DFT results

According to r2SCAN+SOC, a platinum substitutional on gold (14-fold site) in CaNi4Au8 [C2/m, #12] (1 in 16) (remark: doubtful: it includes the strain energy of another functional's geometry) has an energy of substitution of 0.06 eV. According to PBEsol+SOC, LaFeSi3(100) [I4mm, #107] (4.1 Å film) (remark: doubtful: it includes the strain energy of another functional's geometry) has a γ_surf of 1.57 J/m².